First-principles data

We ran B2GP-PLYP-D3(BJ)//ωB97X-D3(BJ) on the gas-phase dissociative ionization e⁻ + Zn(allyl)Cl → Zn(allyl) + Cl⁺ + 2 e⁻ (remark: not checked against measurements) and found that its 0 K thermochemical threshold energy is 17.37 eV. We ran r2SCAN-D4/SMD//B3LYP-D4 with 12 explicit outer waters on the aqueous equilibrium [CrO3(OH)]⁻ + HF ⇌ [CrO3F]⁻ + H2O (remark: not checked against measurements, and ωB97M-V/SMD's mean absolute error on binding constants is 1.8 log units) and found that its decimal logarithm of the equilibrium constant K at 25 °C is -1.3. We ran r2SCAN-D4//ωB97X-D3(BJ) on gaseous GaMe(NEt2) (name: (diethylamido)(methyl)gallium) (remark: not checked against measurements) and found that its first vertical ionization energy is 7.10 eV, its ionization energy (adiabatic) is 5.71 eV, its VEA is 0.62 eV, its adiabatic electron affinity EA_ad is 1.19 eV and its E(neutral) − E(anion) at the anion's equilibrium geometry is 1.51 eV. We ran HSE06 on wurtzite AlN co-doped with Ca (12.5% of cation sites) and Sn (12.5% of cation sites) (zero stress, one Al₃₆Ca₆Sn₆N₄₈ special quasirandom structure (SQS), single-domain) (remark: the same calculation in r2SCAN+rVV10 missed its lab check) and found that its 33 component of the piezoelectric strain tensor d is 7.6 pm/V, its 31 component of the piezoelectric strain tensor d is -3.2 pm/V, its 15 component of the piezoelectric strain tensor d is -3.8 pm/V and its effective piezoelectric coefficient d33,f of a clamped film along c is 5.20 pm/V. When the ligand transfer F* + BCl3 → Cl* + BFCl2, which hands Cl to a top Sc atom (originally bonded to 5 F) on ScF3(100) at its fivefold site (1.62 nm² cell) is calculated with r2SCAN+rVV10, the d(Cl–Sc) of the new bond in the product is 2.66 Å. We ran r2SCAN with HSE06 band edges on the point defect P_Ta in orthorhombic tritantalum pentanitride (occupying 8f with 6 N neighbours averaging 2.09 Å, P at -0.37 eV and Ta at -1.68 eV relative to the elemental phases) (remark: not checked against measurements) and found that its defect formation energy at the valence band maximum (q = +4) is -1.12 eV, its defect formation energy at the valence band maximum (q = +3) is -0.23 eV, its defect formation energy at the valence band maximum (q = 0) is 2.57 eV, its defect formation energy at the valence band maximum (q = -1) is 5.14 eV and its defect formation energy at the valence band maximum (q = -2) is 7.39 eV. We ran rev-vdW-DF2 on CH₂C adsorbed on the Ru(0001) surface and found that its nearest-neighbour C_ads–Ru_surf distance is 2.01 Å, its C–C bond length in the adsorbate is 1.41 Å and its C–H bond distance in the adsorbate is 1.09 Å. We ran scalar-relativistic r2SCAN on a neutral I atom interacting with a neutral Xe atom in vacuum (lowest state found, E(AB) − E(A) − E(B)) (remark: not checked against measurements) and found that its V(r = 2.4 Å) is 2.935 eV, its V(r = 2.6 Å) is 1.342 eV, its V(r = 2.8 Å) is 0.543 eV, its V(r = 3 Å) is 0.165 eV, its V(r = 3.25 Å) is -0.020 eV and its V(r = 3.5 Å) is -0.068 eV. When the reaction [C6H5N]H* + SiH3(NiPr2) → [C6H5N]SiH3* + HNiPr2 (SiH3(NiPr2) = (diisopropylamino)silane) at a full inhibitor layer of aniline (bound by aniline → C6H6N* + ½ H2; 5.4 per nm²), less one molecule per cell, on clean (111) facet of Cu (lateral cell area: 1.48 nm²) is calculated with r2SCAN+rVV10 (remark: not checked against measurements; a higher saddle may lie on the way; an unconfirmed saddle; other bonds change too), the energy of the transition state with respect to the separated reactants is 1.35 eV and the activation barrier from the adsorbed state is 1.74 eV. We ran RPBE ΔSCF on r2SCAN+rVV10 geometries on a C atom (bonded to H and 2 C, and to Si of the surface) of intact adsorbed pyrrole on bare C54-TiSi2(001) (coverage 0.64 per nm²) (remark: its lab check passed, but had no case like this; the thin slab distorts; the surface is metastable, as it has a lower form) and found that its C 1s BE (vs. EF, one-point calibration to experiment) is 284.60 eV. When a neutral Co atom interacting with a neutral Pb atom in vacuum (lowest state found, E(AB) − E(A) − E(B)) is calculated with scalar-relativistic PBE0 (remark: not checked against measurements), the V(r = 0.35 Å) is 7857.3 eV, the V(r = 0.4 Å) is 5369.9 eV, the V(r = 0.45 Å) is 3798.5 eV, the V(r = 0.5 Å) is 2744.5 eV, the V(r = 0.6 Å) is 1462.3 eV and the V(r = 0.7 Å) is 814.5 eV. When a Ge atom (bonded to 1 O at 1.83 Å and 3 Ge at 2.46 to 2.64 Å; 2.6 Å from the defect's centre; 0.5 Å into the Ge from the interface) at a Ge dangling bond (backed by two O and one Ge) (charge -1; 1.5 Å into the amorphous GeO2 from the interface) in a stack of GeO2 on Ge(001) (model 2) is calculated with HSE06 ΔSCF (remark: atoms' shifts narrowly missed their lab check; one small model of the interface), the Ge 2p XPS chemical shift from the mean binding energy inside the defect-free germanium is -0.46 eV. We ran r2SCAN on a nearest-neighbor Y_Al–v_Al pair in 2H-aluminium nitride (most stable geometry for each charge state) (remark: not checked against measurements) and found that its relaxation volume ΔV_rel of the -2 charge state, Fermi energy at the valence band edge is 13.6 Å3, its Ω_rel for q = -2 with EF at the conduction-band minimum is 0.1 Å3, its ∂E^f/∂ε_biax, (001) plane, tensile ε > 0, q = -2, EF = VBM is -601 meV/%, its dE_f/dε for uniaxial stress ∥ [100] (ε > 0 in tension, q = -2, EF = E_VBM, min. over orientations) is -219 meV/% and its max ∂E_form/∂ε for [100] uniaxial stress, tension positive, maximum taken over orientations, charge state q = -2, εF = VBM is -212 meV/%. When the gas-phase reaction [ZnCl(OH)]2 → 2 ZnCl(OH) is calculated with a collision-limit estimate on ωB97M(2)//PBE0-D3(BJ) (remark: not checked against measurements), the log10 of an upper bound on the high-pressure rate constant in s⁻¹ at 200 °C is -0.7, the log10 of an upper bound on the high-pressure rate constant in s⁻¹ at 300 °C is 2.6 and the log10 of an upper bound on the high-pressure rate constant in s⁻¹ at 400 °C is 4.9. We ran r2SCAN on HSE06 geometries on the point defect v_In in zinc-blende indium(III) phosphide (charge -2, spin 1/2, about C3v symmetry, nucleus: In with 4 P at 2.53 to 2.60 Å, 6.37 Å from the atom with the most spin, mean of 3 alike) (remark: the isotropic part lacks core polarization; in a test radical the isotropic part was over 25% off the all-electron value) and found that its ¹¹⁵In isotropic hyperfine constant is 30.8 MHz and its anisotropic ¹¹⁵In hyperfine interaction constant b (A∥ = a + 2b) is 3.69 MHz. When the gas-phase dissociative ionization e⁻ + WCp2H2 → WCp2H + H⁺ + 2 e⁻ is calculated with B2GP-PLYP-D3(BJ)//ωB97X-D3(BJ) (remark: not checked against measurements), the 0 K thermochemical threshold energy is 16.71 eV.